Simulation summary

Within DFT-PBE, NbZr2Hf4N7 in C2/m, no. 12 (+3% [001] uniaxial strain) is found to have a maximum distance from Zr to its first-shell neighbors of 2.366 Å and an average lateral strain of -0.902 %. SnAs2Se4 in I-4m2 was studied in PET-OMat-S (machine-learned potential), where its atomic volume equals 25 Å3/atom. Within DFT (LDA), TiSeTe in P-3m1, no. 164 (biaxially strained by +2% in the (0001) plane, cell otherwise fixed) (remark: doubtful) is found to have a density of states N(E) averaged over approximately E_F ± 0.2 eV of 0.516 states/eV per atom. Within GFN1-xTB (tight binding), rock-salt titanium nitride (biaxially strained by +2.25% in the (001) plane, cell otherwise fixed) is found to have an elastic strain energy of 15.62 meV per atom and an average in-plane stress (σ_xx + σ_yy)/2 (tensile > 0) of 10.83 GPa.